Computed values

GaAlNAs [P2221] / DFT (r2SCAN) / maximum first-shell Ga–neighbour separation r$_{max}$ 2.098 Å
InGaPAs [Pmm2] / DFT (r2SCAN) / maximum first-shell Ga–neighbour separation r$_{max}$ 2.464 Å
V$_3$Zn$_6$Al$_2$Ga [C2/m], 4 GPa / DFT (r2SCAN) / maximum first-shell Ga–neighbour separation r$_{max}$ 2.687 Å / ΔV/V -2.781 %
GaIn$_3$As$_4$ [P2/m], 3 GPa / DFT (r2SCAN) / maximum first-shell Ga–neighbour separation r$_{max}$ 2.718 Å / ΔV/V -3.763 %
CdInGaSe2Te2 [C2], at 4 GPa / DFT (r2SCAN) / maximum first-shell Ga–neighbour separation r$_{max}$ 2.585 Å / ΔV/V -9.675 %
CuSn$_2$GaO$_4$ [C2/m], uniaxially strained by +1% along [001] / hybrid DFT (HSE06) / maximum first-shell Ga–neighbour separation r$_{max}$ 2.094 Å / mean transverse strain ε$_{trans}$ -0.097 %
beta-Ga$_2$O$_3$ [C2/m], uniaxially strained by -0.8% along [100] / DFT (r2SCAN) / maximum first-shell Ga–neighbour separation r$_{max}$ 2.079 Å / mean transverse strain ε$_{trans}$ 0.234 %
α′-Ga$_2$S$_3$ [Cc], uniaxially strained by -1% along [010] / hybrid DFT (HSE06) / maximum first-shell Ga–neighbour separation r$_{max}$ 2.335 Å / mean transverse strain ε$_{trans}$ 0.218 %